DFT results

Crystal & Symmetry & Method & Calculated band gap [eV] & lab value \\
\hline
BN & Cmme & HSE06 & 4.36 & BN (hexagonal, P63/mmc): band gap 6.4 eV (approximate) \\